Calculated properties

- SrBeAsH (space group P4/nmm), temperature: 300, grain: 50: Boltzmann equation in PET-MAD, on a structure that the potential relaxed and DFT didn't mean lattice thermal conductivity at 300 K by the Boltzmann equation in a learned potential 11.78 W/(m K), lattice thermal conductivity in its best direction at 300 K by the Boltzmann equation in a learned potential 14.78 W/(m K), lattice thermal conductivity in its worst direction at 300 K by the Boltzmann equation in a learned potential 5.78 W/(m K), ratio of the best direction's lattice thermal conductivity to the worst's at 300 K by the Boltzmann equation in a learned potential 2.56, mean lattice thermal conductivity with one isotope of each element at 300 K by the Boltzmann equation in a learned potential 11.87 W/(m K), mean width of the phonons, as a share of their frequency, at 300 K by the Boltzmann equation in a learned potential 1.36 %
- Cs$_{2}$Cd$_{3}$Te$_{4}$ (space group P2/c): r²SCAN+rVV10 lattice thermal conductivity in its best direction at 300 K by the Boltzmann equation in r2SCAN 0.60 W/(m K)
- SrNi$_{2}$Ge (space group P6$_{3}$/mmc): GGA-PBEsol energy of formation -0.43 eV/atom
- LiNbO3-type NiTiO$_{3}$: r²SCAN+U calculated band gap 3.07 eV